Compound & Symmetry & Method & E$_{form}$ [eV atom⁻¹] \\
\hline
Ga$_{2}$La$_{2}$Sn & Cmcm, No. 63 & r2SCAN & -0.84 \\
Al$_{5}$Fe$_{5}$Y$_{2}$ & Pmmm, No. 47 & r2SCAN & -0.27 \\
As$_{14}$Sr$_{3}$ & P2$_{1}$/c, No. 14 & r²SCAN+rVV10 & -0.50 \\
BCFeHf & P4/nmm, No. 129 & r2SCAN & -0.57 \\